First-principles data

Calculations on Ba3Pt (R-3) with HSE yield a volumetric mass density of 4.78 g/cm^3.

Calculations on KSc(C₂O₄)₂·2H₂O (P6₂22) with r2SCAN+rVV10 yield a volumetric mass density of 1.92 g/cm^3, an energy above the convex hull of competing phases of 62 meV/atom and an E_coh of 5.31 eV per atom.

Calculations on vanadium carbide (V₄C₃) (R3̄m) with r²SCAN yield a volumetric mass density of 5.85 g/cm^3, an energy above the convex hull of competing phases of 58 meV/atom, an E_coh of 6.51 eV per atom and an electronic DOS g(E_F) of 0.42 per eV per atom.

Calculations on titanium vanadium hydride (Ti₂VH₆) (I4/mmm) with GGA-PBE yield a volumetric mass density of 4.11 g/cm^3, an energy above the convex hull of competing phases of 0 meV/atom, an E_coh of 3.68 eV per atom and an electronic DOS g(E_F) of 0.51 per eV per atom.

With r²SCAN, we obtain for strontium beryllium arsenide (SrBeAs₂) (Imm2) a volumetric mass density of 4.86 g/cm^3, an energy above the convex hull of competing phases of -7 meV/atom and an E_coh of 3.64 eV per atom.

Calculations on cesium silver bromide (Cs₂AgBr₄) (I4/mmm) with r2SCAN+rVV10 yield a volumetric mass density of 4.55 g/cm^3, an energy above the convex hull of competing phases of 26 meV/atom, an E_coh of 2.87 eV per atom and an electronic DOS g(E_F) of 0.42 per eV per atom.

Calculations on full-Heusler YPd₂Sb with r2SCAN+rVV10 yield a volumetric mass density of 9.18 g/cm^3, an energy above the convex hull of competing phases of 107 meV/atom, an E_coh of 4.91 eV per atom and an electronic DOS g(E_F) of 0.29 per eV per atom.

Calculations on strontium beryllium oxide (SrBe₃O₄) (P6̄2c) with r²SCAN yield a volumetric mass density of 3.65 g/cm^3, an energy above the convex hull of competing phases of -12 meV/atom and an E_coh of 6.06 eV per atom.